DFT results

compound, space group, system, method, result
Nb2C(11-20), P-3m1, d_slab = 7.8 Å, DFT-PBEsol, work function 3.47 eV
PtNiSi2(100), Pmn21, d_slab = 5.3 Å, DFT-PBE, mean distance to the nearest neighbour 2.306 Å; distance between the film's outermost nuclei 3.362 Å; shortest distance between two atoms 2.248 Å
CrTaO4(100), Cmmm, d_slab = 9.7 Å, DFT-PBEsol, surface energy 1.72 J/m²
CdIn2Se3S, P1, -, DFT (r2SCAN), energy of formation -0.74 eV per atom